| formula | symmetry | system | method | remark | mean distance from Si to 3 C neighbours (for the defect's Si) [Å] |
|---|---|---|---|---|---|
| 4H-SiC | P6<sub>3</sub>mc, No. 186 | Si<sub>C</sub>–Ti<sub>Si</sub>, 4H host, defect with charge +3 and Cs point-group symmetry | HSE06 at r²SCAN's lattice | the ground state's spin is unsure | 1.853 |